First-principles data

compound & space group & case & method & remark & result & measured \\
\hline
Br2Cl3IRb2S & Fmm2, no. 42 & using the Cs2SICl3Br2 cell parameters & r2SCAN+SOC & - & theoretical lowest direct band-gap energy E_dir 1.734 eV & - \\
Mg2OTe3Zn2 & Cm, no. 8 & - & r2SCAN+D3(BJ)-ATM & - & electron effective mass 0.14 m_0 & - \\
MgMoN2 & P63/mmc & +4.5% shear strain between [0001] and [11-20] & DFT-r2SCAN & - & lowest zone-center optical phonon frequency (negative if imaginary) 119.9 cm-1; relative permittivity ε_r (electronic contribution, averaged over directions) 11.20; isotropically averaged refractive index n(λ → ∞) 3.346 & - \\
SSe5SnZr2 & P3m1, no. 156 & - & GAM & - & theoretical lowest direct band-gap energy E_dir 0.946 eV & - \\
GeHf2N & P63/mmc, no. 194 & - & SevenNet-0 (machine-learned potential) & - & E_form -1.19 eV per atom & - \\
F2H5N & Imm2, no. 44 & - & r2SCAN+D3(BJ) & without LO-TO splitting & highest-frequency Γ mode without LO–TO splitting 3408 cm-1 & - \\
WNb & R3 & - & DFT-PBEsol & - & bulk resistivity at room temperature 65.7 uOhm cm & - \\
elpasolite F6InK2Na & - & - & DFT-PBEsol & - & E_form -2.74 eV per atom & - \\
ZnSe & P3m1 & on the lattice of ZnS & TM & - & theoretical bandgap energy 2.19 eV & unstrained ZnSe (F-43m): band gap = 2.8 eV (bulk) \\
S2Sc3Se2 & C2/m, no. 12 & biaxial ε_∥ = +2%, (001) plane & DFT-HSE06 & - & theoretical bandgap energy 0.00 eV & - \\
Sc2Se3 & R-3m, no. 166 & - & DFT (LDA) & without LO-TO splitting & highest-frequency Γ mode without LO–TO splitting 295 cm-1 & - \\
CuIn5Y & P4/mmm, no. 123 & - & DFT-r2SCAN & - & N(E) within ~0.2 eV of E_F 0.377 states/eV per atom & - \\
AsIn3NP & P3m1, no. 156 & - & rMS-RPBEl & - & E_form 0.11 eV per atom & - \\
MgSi & Pnma, no. 62 & - & BLYP & doubtful: it includes the strain energy of another functional's geometry & E_form 0.00 eV per atom & - \\
VS & Pnma & +2.25% shear strain between [001] and [100] & DFT-r2SCAN & without LO-TO splitting & highest-frequency Γ mode without LO–TO splitting 416 cm-1 & - \\
BaI6KRbSr & R3, no. 146 & - & HSE06+BSE & - & RI at 589 nm (incl. excitons) 1.993 & - \\
Ni3PtSr2 & R-3m, no. 166 & - & BLYP & - & theoretical bandgap energy 0.00 eV & - \\
BeCd2MgTe4 & Pm, no. 6 & - & DFT-PBEsol & - & electron effective mass 0.12 m_0 & - \\
AlMnPtRh & F-43m, no. 216 & - & WC & - & magnetic moment 1.14 μB/atom & - \\
Si3Te4 & R-3m & - & vdW-DF-C09 & doubtful & N(E) within ~0.2 eV of E_F 0.477 states/eV per atom & - \\
TiMo & Cmm2 & - & PET-OMAD-S (machine-learned potential) & - & volume per atom 15.6 A^3/atom & - \\
Al5Nb & Cm, no. 8 & - & DFT-r2SCAN & - & theoretical bandgap energy 0.00 eV & - \\
Pt2ScY & P4/mmm, no. 123 & - & optB88-vdW & doubtful: it includes the strain energy of another functional's geometry & E_form -1.29 eV per atom & - \\
two-layer pseudowollastonite (CaSiO3) & C2/c & +2% biaxial strain in the (001) plane & DFT-r2SCAN & - & static dielectric constant 9.8 & unstrained CaSiO3 (α, C2/c): static permittivity = 6.82 (ceramic, microwave frequency) \\